DFT results

CH3C(C)N(ads) → CH3CC(ads) + N(ads) on NiAl(110) with mixed Al/Ni termination by rev-vdW-DF2 (remark: this method missed its lab check) -> transition-state energy relative to the adsorbed reactant 1.23 eV
reaction Si(CH3)(N(C(CH3)(NCH3))(CH3))* → SiN(C(CH3)(NCH3))(CH3)* + CH3* on Cu(111) by RPBE//rev-vdW-DF2 -> transition-state energy relative to the adsorbed reactant 1.29 eV